DFT results

Q: What does r²SCAN give for Rb2CaSn3O8 in R-3m?
A: The net moment is 0.00 μB/atom.

Task: estimate the r²SCAN result for ZrZnInAl in P4/mmm.
Answer: net moment 0.00 μB/atom

Q: What does r²SCAN give for Ra2P in Pnma?
A: The net moment is 0.00 μB/atom.

Q: What does r²SCAN give for BaMg2Se3 in Cmc21?
A: The net moment is 0.00 μB/atom.

Task: estimate the r2SCAN+rVV10 result for ZnGe2As2S2 in P-3m1.
Answer: net moment 0.00 μB/atom

Task: estimate the r2SCAN+rVV10 result for monoclinic CsHgScSe$_3$ in P2$_1$/m.
Answer: net moment 0.00 μB/atom

Task: estimate the r²SCAN result for trigonal LaAlTeO$_6$ in P312.
Answer: net moment 0.00 μB/atom

Task: estimate the r2SCAN+rVV10 result for trigonal Hf$_2$Zr$_2$C$_3$Cl$_2$ in P-3m1.
Answer: net moment 0.00 μB/atom

Task: estimate the LDA result for monoclinic Rb$_2$KSiHS$_3$ in Cm.
Answer: net moment 0.00 μB/atom

Q: What does GGA-PBE give for RhBi2 in I4/mcm?
A: The net moment is 0.00 μB/atom.

Q: What does r²SCAN give for tetragonal Mo$_2$AlSi$_2$ in I4/mmm?
A: The net moment is 0.28 μB/atom.

Q: What does r2SCAN+rVV10 give for orthorhombic YSBr in Pmmn?
A: The net moment is 0.00 μB/atom.

Task: estimate the GGA-PBEsol result for tetragonal Sr$_2$Pd$_2$H in P4/mmm.
Answer: net moment 0.00 μB/atom

Q: What does GGA-PBE give for orthorhombic MgAuAl in Pnma?
A: The net moment is 0.00 μB/atom.

Q: What does GGA-PBEsol give for tetragonal La$_2$YGa$_2$ in P4/mbm?
A: The net moment is 0.00 μB/atom.

Task: estimate the r²SCAN result for hexagonal ZrRuSi in P-62m.
Answer: net moment 0.00 μB/atom